Simulation summary

According to MS0, a Ca2Au2Zn(1 0 0) slab (P4/mbm) (film thickness 11.0 Å) (remark: doubtful) has a density of states within about 0.2 eV of the Fermi energy of 0.448 states/eV per atom. According to SG4, the (100) surface of Ta5Pt (C2/m) (9.6 Å film) (remark: doubtful: the cells may differ in a second way, such as a distortion that only some of them made, so their differences needn't come from the stated change) has a density of states within about 0.2 eV of the Fermi energy of 1.178 states/eV per atom. At the r2SCAN meta-GGA level, a slab model of the (110) surface of MgNbCo2 (ca. 9 Å thick) shows a density of states within about 0.2 eV of the Fermi energy of 0.723 states/eV per atom, a degree of spin polarisation around EF of -12.00 % and a largest on-site spin moment of 1.127 μB. According to N12, the (10-10) surface of Y6AlTe2 (P-62m) (21.3 Å film) has a density of states within about 0.2 eV of the Fermi energy of 1.317 states/eV per atom. According to r2SCAN meta-GGA, a slab model of the (11-20) surface of Y2PtTe (ca. 12 Å thick, in the ordered crystal's own setting) (remark: doubtful: the average over energy may be far from the value at the Fermi level itself, and can even change the other way) has a density of states within about 0.2 eV of the Fermi energy of 0.335 states/eV per atom. According to DFT-LDA, Nb4InC2Bi (P-6m2) has a density of states within about 0.2 eV of the Fermi energy of 0.484 states/eV per atom. At the optPBE-vdW level, a slab model of the (001) surface of Pd8Al (ca. 8 Å thick) shows a density of states within about 0.2 eV of the Fermi energy of 1.159 states/eV per atom. According to HISS, a La3Cu(1 0 0) slab (Imm2) (film thickness 7.2 Å) has a density of states within about 0.2 eV of the Fermi energy of 0.753 states/eV per atom.